{"compound": "ZnF* + H* → Zn* + HF* on the Ru(0001) surface", "method": "harmonic transition-state theory on RPBE//rev-vdW-DF2", "remark": "the saddle is only one stage's, and another may be higher; DFT didn't follow the whole path", "log10 of the forward rate constant in s⁻¹ (200 °C, per site at unit coverages)": 0.7, "log10 of the forward rate constant in s⁻¹ (300 °C, per site at unit coverages)": 2.8, "log10 of the forward rate constant in s⁻¹ (400 °C, per site at unit coverages)": 4.4, "log10 of the backward rate constant in s⁻¹ (300 °C, per site at unit coverages)": 11.8}